Compound  System  Theory  Remark  Largest free energy barrier at 25 °C measured from the reactants or any preceding minimum [kJ mol⁻¹]  log10 of the pseudo-first-order Eyring rate constant per bond in s⁻¹ at 25 °C and 1 mol/L etchant
Sc–O bond cleavage in ScF₂(H₂O)-OSc(OH)₂(H₂O) (a cluster model of Sc₂O₃) by F⁻ in aqueous solution  3 added explicit waters, c(etchant) = 1 mol/L, via initial addition of the new group to the metal  PBE0-D3(BJ)/SMD//B3LYP-D4  this method missed its lab check; the metal has fewer neighbors than in many solids, so may react far more easily than its film; the metal may hold too few waters; ωB97M-V's barriers on metals are below measured ones; forms with a further bridge, which can be much lower, were left out  46.1  4.7
oxidation of the Si-Si bond in the SiGe cluster model Si(GeH₃)(SiH₃)(OH)-SiH₃ by aqueous H₂O₂  3 extra explicit H2O, [etchant] = 1 M, multistep oxidation pathway  ωB97M-V/C-PCM//B3LYP-D4  this method missed its lab check  113.5  -7.1